- F occupying the oxygen site in a-InGaZnO4 cooled from the melt at 3 K/ps, first shell of the O site before the defect is introduced: Zn at 1.97 Å, In at 2.10, 2.27 and 2.45 Å: HSE06 (relaxed in HSE06) (remark: a learned potential made the glass; not checked against measurements; one site in one model) Fermi level, counted upwards from the conduction band minimum, at which the ion takes two electrons and parts into a neutral O vacancy and a distant ion (charge +1) 0.73 eV
- monoclinic hafnium oxide, Si–Ta complex (SiHf–TaHf), charge +1, atom: Si with 4 O at 1.64 to 1.72 Å, part of the defect: PBEsol ΔSCF on r²SCAN geometries (remark: such values missed their lab check; the frozen core may make Si's shifts 10 to 20% too large) Si 2p XPS chemical shift vs. Si on the Hf site (q = 0) 0.13 eV
- nitrided SiO2 on the (0001) and (000-1) faces of 4H-SiC, O atom (bonded to 1 H at 0.97 Å and 2 Si at 1.77 to 1.80 Å; bonded to the added H; 0.9 Å into the amorphous SiO2 from the interface at the Si face (0001) of 4H-SiC) at interstitial H (charge +1; 1.4 Å into the amorphous SiO2 from the interface at the Si face (0001) of 4H-SiC) in a stack: HSE06 ΔSCF (remark: atoms' shifts narrowly missed their lab check; one small model of the interface) core-level shift (CLS) of O 1s from its mean binding energy inside the pristine (defect-free) amorphous SiO2 2.79 eV
- SiHMe3 adsorbed on Si0.5Ge0.5(100), with OH on each dimer's Si and H on its Ge, on alternate sides of the row, coverage 0.82 per nm², intact: r²SCAN+rVV10 (remark: not checked against measurements; one random arrangement of the alloy; at best metastable, as a reacted form is lower in r2SCAN+rVV10) Ead (negative values indicate attraction to the surface) -0.42 eV
- Zr4Al3 in P6/mmm, interstitial N next to a vacancy of Al: PBEsol + defect scattering theory (remark: not checked against measurements) orientationally averaged specific residual resistivity (dilute limit) 40.5 μΩ cm per at.%
- zirconium silicate in I41/amd, tetragonal, substitutional P impurity at the Si site (PSi), total spin moment of 1 μB in the -2 charge state and 0 μB in the -3 charge state, with a metastable structure in the -2 charge state: DD-r²SCAN (remark: it has rearranged away from the named sites; one charge is never the lowest (negative U)) offset ΔQ of the potential energy curve minima for charge states -2 and -3 3.58 amu^½ Å, ΔR_max between charge states -2 and -3 0.42 Å
- α-cristobalite SiO2(101) slab with 4.9 single Si–OH groups per square nanometer of surface, reaction O-H* + O-AlMe2* → (O)2AlMe* + CH4 (later ligand exchange; following O-H* + AlMe3 → O-AlMe2* + CH4; the grafted Al is bonded to one O and one OH of the surface), in-plane supercell area of 1.63 nm²: transition-state theory on RPBE//r²SCAN+rVV10 (remark: r2SCAN+rVV10 missed its lab check on barriers) log10 of the first-order rate constant for barrier crossing in 1/s at 100 °C 7.2, log10 of the first-order rate constant for barrier crossing in 1/s at 200 °C 8.6, log10 of the first-order rate constant for barrier crossing in 1/s at 300 °C 9.4, log10 of the first-order rate constant for barrier crossing in 1/s at 400 °C 10.0
- HfZrO4 in Pc, Mg on Hf's site next to Ta on Hf's site, polar orthorhombic phase, Hf and Zr in alternate (001) planes, charge -2, spin 1/2, about C1 symmetry, nucleus: Zr with 7 O at 2.04 to 2.27 Å, 3.41 Å from the atom with the most spin: r²SCAN on HSE06 geometries (remark: not checked against measurements) ⁹¹Zr quadrupole coupling constant CQ -20.3 MHz
- enol tautomer of hexafluoroacetylacetone adsorbed on a bare copper (100) surface, molecularly adsorbed at 0.99 per nm²: rev-vdW-DF2 d_min(C_ads-Cu_surf) 2.02 Å
- aqueous Si(GeH3)(OH)2-GeH3 + OH⁻ reaction (Si–Ge cleavage, SiGe cluster model), 1 M etchant, 4 more waters treated explicitly, associative channel: ωB97M-V/SMD//B3LYP-D4 (remark: this method missed its lab check) relative electronic energy of the pre-reactive complex (separated reactants set to zero) -90.1 kJ/mol, relative electronic energy of TS1 (Si–O bond forming, separated reactants = 0) -36.0 kJ/mol, ΔEel (separated reactants → INT1 adduct) -73.3 kJ/mol, ΔE_elec of the Si–Ge bond-breaking transition state TS2 vs. separated reactants -71.7 kJ/mol, relative electronic energy of the second intermediate (bond cleaved, new group at the center, separated reactants set to zero) -113.5 kJ/mol, electronic energy of TS3 (H transfer) relative to the separated reactants -85.8 kJ/mol
- gas-phase protolysis Hf(N(CH3)2)4 + (CH3)3CNH2 → Hf((CH3)3CNH)(N(CH3)2)3 + HN(CH3)2: ωB97X-D3(BJ) change in entropy from reactants to products at 298 K and 1 bar -7.2 J/(mol K), ΣZPE(products) − ΣZPE(reactants) 1.6 kJ/mol
- B-Nb2O5 in C2/c, Ce on Nb's site: DD-RSH-CAM (remark: a further charge may be stable; not checked against measurements) maximum stable charge state, q_max 3 e, lower limit of the stable charge states -2 e
- gaseous Cr(CO)5, name: pentacarbonylchromium: G0W0@ωB97X-D3(BJ)//ωB97X-D3(BJ) (remark: not checked against measurements) binding energy of the occupied level numbered 13 from the HOMO, degenerate sets counted once 19.6 eV, binding energy of the occupied level numbered 14 from the HOMO, degenerate sets counted once 34.2 eV, binding energy of the occupied level numbered 15 from the HOMO, degenerate sets counted once 34.9 eV
- bare C54-TiSi2(001), C atom (in C3H8N; bonded to 2 H, N and C) of reacted Ti(NEtMe)4 (split into C9H24N3Ti (on Si and Ti) and C3H8N (on Ti)), coverage 0.64 per nm²: r²SCAN+rVV10 (remark: the thin slab distorts; the surface is metastable, as it has a lower form; other products may be lower) shortest C–H bond length 1.09 Å, longest C–H bond length 1.10 Å, C–N bond length 1.46 Å, bond distance R(C–C) 1.53 Å, vertical offset Δz from the highest non-H atom of the pre-adsorption surface 3.0 Å
- H2O2 on an initially clean (110) surface of GaAs, molecularly adsorbed at 0.74 per nm²: r²SCAN+rVV10 (remark: at best metastable, as a reacted form is lower in r2SCAN+rVV10) slab deformation energy 0.13 eV, ΔE_def of the adsorbate 0.12 eV, interaction energy of the deformed adsorbate and surface -1.17 eV, non-local van der Waals contribution to the adsorption energy -0.15 eV, ΔE_ZPE on adsorption 0.04 eV, highest harmonic vibrational frequency of the adsorbate 3369 1/cm
- palladium silicide in P-62m, hexagonal, He interstitial defect (He_i), p(He) = 1 bar, compound formation neglected: r²SCAN+rVV10 on rescaled r²SCAN geometries (remark: not checked against measurements) log₁₀ solubility of He (He/host atomic ratio) at 100 °C -39.1, log₁₀ solubility of He (He/host atomic ratio) at 400 °C -24.7, log₁₀ solubility of He (He/host atomic ratio) at 800 °C -17.9
- wurtzite zinc oxide in P63mc, hexagonal, substitutional Nb impurity at the Zn site (NbZn), ground-state structure at each charge state q: DD-r²SCAN (remark: not checked against measurements) V_rel (q = +3, EF = VBM) 18.3 Å^3, relaxation volume at charge +3, Fermi level at the bottom of the conduction band 25.7 Å^3, linear strain dependence of the formation energy under in-plane biaxial tension on (001), defect charge +3, Fermi level pinned at the valence band edge -280 meV/%, dE^f/dε under [100] uniaxial tension, charge state +3, EF = EV -77 meV/%
- H2 adsorbed on Ir(111) precovered with 7.8 CO per nm², 1.03 nm² cell: optB88-vdW//rev-vdW-DF2 (remark: the same calculation in rev-vdW-DF2 missed its lab check on clean surfaces) adsorption energy, with more negative values meaning stronger binding -0.08 eV, adsorption energy difference from the bare surface (positive if weaker) -0.02 eV
- Ge(001) surface with a 2×1 surface unit cell and H termination, reaction Si2H6(g) + H* → SiH3* + SiH4(g) (exchange with a surface group; the molecule's Si atom gives one of its own H atoms to the leaving group, and takes the surface's) at a surface Sn atom next to Ge, A = 2.56 nm² per surface cell: HSE06-D3(BJ)//r²SCAN+rVV10 (remark: not checked against measurements) transition-state energy relative to the adsorbed state 1.91 eV, ΔETS with reactants at infinite separation as reference 1.37 eV, reverse barrier from the adsorbed products 2.17 eV, effective energy barrier including the desorption step (largest climb from any state to any later state) 1.91 eV
- a-InGaZnO (In:Ga:Zn = 1:4:1), O atom (bonded to 2 In, 1 Ga and 1 Zn at 1.85 to 2.15 Å), melt-quench model no. 3, without defects: HSE06 on r²SCAN geometries (remark: such values missed their lab check; a learned potential made the glass) NQCC C_Q for ¹⁷O -1.80 MHz
- amorphous In-Ga oxide (In:Ga = 1:1), O atom (bonded to 2 In and 1 Ga; 3.82 Å from the defect) at interstitial H (charge -1; as a hydroxyl; nearest metals Ga at 2.4 Å, Ga at 2.6 Å, Ga at 2.6 Å, In at 2.7 Å and In at 3.4 Å): HSE06 on r²SCAN geometries (remark: such values missed their lab check; a learned potential made the glass; metals trap two of the electrons, and in HSE06 such forms are almost never as stable as charge +1) NQCC C_Q for ¹⁷O 4.01 MHz
- freestanding (111)-oriented monoclinic Hf0.5Zr0.5O2 (P21/c) thin film with a thickness of 6 cation layers, Hf/Zr alternating planes, bare surfaces, 2 La_Hf and 1 V_O per 49 Å² cell, dopants in the central layers: r²SCAN+rVV10 (remark: not checked against measurements) solution energy (hexagonal La2O3 consumed, monoclinic HfO2 formed) 0.834 eV per La, absolute difference in vacuum-level step between the doped and undoped films 0.52 eV
- wurtzite GaN in P63mc, As on N's site next to Li on Ga's site, charge -1, spin 1/2, about C3v symmetry, nucleus: Ga with 4 N at 1.96 to 1.97 Å, 3.49 Å from the atom with the most spin: HSE06 (remark: the isotropic part lacks core polarization) ⁶⁹Ga principal hyperfine coupling constant (smallest in magnitude) -2.25 MHz, middle principal value of A(⁶⁹Ga) by magnitude -3.15 MHz, largest-magnitude principal value of the ⁶⁹Ga hyperfine tensor -3.15 MHz
- a-InGaZnO (In:Ga:Zn = 2:1:3), O atom (bonded to 1 In, 1 Ga and 2 Zn at 1.82 to 2.14 Å), melt-quench model no. 5, without defects: r²SCAN (remark: such values missed their lab check; a learned potential made the glass) NQCC C_Q for ¹⁷O -1.85 MHz, quadrupolar asymmetry parameter ηQ 0.89